formula; case; functional; remark; result
amorphous Si3N4 film surface with NH2 and NH site densities of 4.3 and 4.3 nm⁻², respectively; "MoCl5 adsorbed on a full inhibitor layer of butyltrihydroxysilane (bound by Si(nBu)(OH)3 + NH2* → SiC4H11O3* + NH3; 3.4 per nm²), in-plane cell area 1.16 nm²"; r2SCAN+rVV10; "its electronic state is in doubt; one patch of a glass that a learned potential made; the slab has a lower form"; "smallest separation between an Cl atom of the molecule and an H atom of an inhibitor 2.57 Å; precursor Mo height relative to the top of the undisturbed layer (highest heavy atom) 0.7 Å; q_Bader of the adsorbed molecule -0.09 e"
pristine Ru(0001); "reaction HfCl4 → HfCl3* + Cl* at a full inhibitor layer of butylsilane (bound by SiH3(nBu) → SiC4H10* + H2; 6.3 per nm²), less one molecule per cell,, in-plane cell area 1.57 nm²"; optB88-vdW//r2SCAN+rVV10; "not checked against measurements; the inhibitors move aside, over an unknown barrier; the reference layer relaxed to a lower form"; ΔE_rxn (separated reactants → adsorbed products) 1.13 eV
bare TiN(100); inhibitor layer of benzoic acid (bound by PhCOOH → C7H5O2* + ½ H2), 1.78 nm² cell, 0.6 molecules per nm²; r2SCAN+rVV10; its electronic state is in doubt; workfunction 3.00 eV
amorphous HfO2 with 6.7 OH/nm²; "reaction Hf(NMe2)4 → HfC8H24N4(H)* (in which the surface's O-H bond parts, with what it took from the surface in brackets; Hf(NMe2)4 = tetrakis(dimethylamido)hafnium) at a full inhibitor layer of (dimethylamino)dimethyl(3,3,3-trifluoropropyl)silane (bound by SiMe2(C2H4CF3)(NMe2) + H* → SiC5H10F3* + C2H7N; 1.7 per nm²), in-plane cell area 1.19 nm²"; optB88-vdW//r2SCAN+rVV10; "not checked against measurements; a product has no bond to the surface, and might desorb; one patch of a glass that a learned potential made"; ΔE_rxn (separated reactants → adsorbed products) -0.56 eV
pristine Cu(111); "H2O adsorbed on a full inhibitor layer of diethyl sulfide (bound by Et2S → C4H9S* + ½ H2; 2.7 per nm²), in-plane cell area 1.48 nm²"; r2SCAN+rVV10; this method missed its lab check on layers' densities and losses; non-dissociative adsorption energy (negative if bound) -0.43 eV
amorphous SiO2 with 4.1 OH/nm²; "reaction [C6H5O]* + MoCl5 → Cl* + [C6H5O]MoCl4 at a full inhibitor layer of phenol (bound by phenol + OH* → C6H5O* + H2O; 4.1 per nm²), less one molecule per cell,, cell footprint 1.45 nm², gas pressure set to 10 Pa"; transition-state theory on HSE06-D3(BJ)//r2SCAN+rVV10; "not checked against measurements; an unconfirmed saddle; one patch of a glass that a learned potential made; the slab has a lower form; with estimated vibrations"; "log10 of the site-normalised net rate (s⁻¹) at 250 °C, parallel reactions not considered -10.5; log10 of the site-normalised net rate (s⁻¹) at 400 °C, parallel reactions not considered -8.5; log10 of the site-normalised net rate (s⁻¹) at 550 °C, parallel reactions not considered -7.2"
(2×1)-O/W(110) with 1/2 ML of O at 3-fold sites; "MoO2Cl2 adsorbed on a full inhibitor layer of (dimethylamino)trimethylsilane (bound by SiMe3(NMe2) → SiC3H9* + C2H6N*; 1.2 per nm²), less one molecule per cell,, in-plane cell area 1.70 nm²"; r2SCAN+rVV10; not checked against measurements; non-dissociative adsorption energy (negative if bound) -2.38 eV
pristine Pt(111); bis(2,4-dimethylpentadienyl)ruthenium adsorbed, in-plane cell area 1.07 nm²; transition-state theory on r2SCAN+rVV10; "its electronic state is in doubt; the adsorbed molecule has a nearly broken bond"; "Arrhenius E_des for intact molecular desorption at 250 °C 3.07 eV; log10 of the pre-exponential for desorption of the adsorbed molecule without reaction, in s⁻¹, at 250 °C 20.1; decadic logarithm of the molecular desorption rate constant in s⁻¹ at 150 °C -16.5; decadic logarithm of the molecular desorption rate constant in s⁻¹ at 250 °C -9.4; decadic logarithm of the molecular desorption rate constant in s⁻¹ at 350 °C -4.7; decadic logarithm of the molecular desorption rate constant in s⁻¹ at 450 °C -1.3"
amorphous Al2O3 with 7.2 OH/nm²; "reaction O-H* + ZnEt2 → O-ZnEt* + C2H6 (ZnEt2 = diethylzinc) at a full inhibitor layer of aniline (bound by aniline + OH* → C6H6N* + H2O; 4.5 per nm²), cell footprint 1.11 nm², gas pressure set to 10 Pa"; transition-state theory on HSE06-D3(BJ)//r2SCAN+rVV10; "not checked against measurements; one patch of a glass that a learned potential made; the slab has a lower form; with estimated vibrations"; "log10 of the site-normalised net rate (s⁻¹) at 150 °C, parallel reactions not considered -18.9; log10 of the site-normalised net rate (s⁻¹) at 250 °C, parallel reactions not considered -15.5; log10 of the site-normalised net rate (s⁻¹) at 350 °C, parallel reactions not considered -13.2"
amorphous MoO3 with 4.1 OH per nm² (a model of molybdenum's native oxide); "reaction [C2H5O]* + HfCl4 → Cl* + [C2H5O]HfCl3 at a full inhibitor layer of ethanol (bound by EtOH + OH* → C2H5O* + H2O; 3.4 per nm²), 1.46 nm² cell"; ωB97M-V//r2SCAN+rVV10; "not checked against measurements; from a constrained structure, not a true saddle; one patch of a glass that a learned potential made"; transition-state energy relative to the separated reactants -0.62 eV